First-principles data

HfCuKS$_{3}$ in Cmcm was studied in r2SCAN, where its vibrational frequency with the highest IR intensity equals 150 cm⁻¹, its intensity of the strongest infrared line equals 1015 km/mol, its infrared intensity sum equals 2536 km/mol and its frequency of the highest polar LO mode equals 325 cm⁻¹. Within r²SCAN+U, TiMnCa$_{2}$O$_{6}$ in P2$_{1}$/c (for T = 600 K) is found to have a phononic part of the thermal conductivity of 3.9 W m⁻¹ K⁻¹, an isotopically pure κ$_{ph}$ of 3.9 W m⁻¹ K⁻¹, a lattice thermal conductivity at a grain size of 100 nm of 3.4 W m⁻¹ K⁻¹, a phonon thermal diffusivity of 1.1 mm²/s, an isochoric heat capacity per unit volume of 3.59 MJ/(m³ K) and a heat-capacity-weighted anharmonic linewidth (% of frequency) of 4.7. Within r²SCAN+rVV10, GeTeSe in P2$_{1}$/m (for T = 600 K) is found to have a lattice thermal conductivity along the a axis of 0.41 W m⁻¹ K⁻¹, a κ$_{L}$ along b of 1.4 W m⁻¹ K⁻¹ and a c-axis phonon thermal conductivity k$_{ph}$ of 0.45 W m⁻¹ K⁻¹. Cr$_{2}$NiO$_{4}$ in Ima2 was studied in r²SCAN+U and HSE06, where its ε$_{s}$ equals 9.4.